DFT results

With HSE06, we obtain for indium(I) selenide in P-3m1, #164 an average DOS within approximately ±0.2 eV of the Fermi level of 0.266 states/eV per atom and a Fermi velocity averaged over the Fermi surface of 6.777 10⁵ m/s. Calculations on Al3CuY2 in Cm, #8 with r2SCAN yield an average DOS within approximately ±0.2 eV of the Fermi level of 0.595 states/eV per atom, an unscreened plasma energy averaged over polarisation directions of 3.314 eV and a directionally averaged resistivity–mean free path product of 18.53 10⁻¹⁶ Ω m².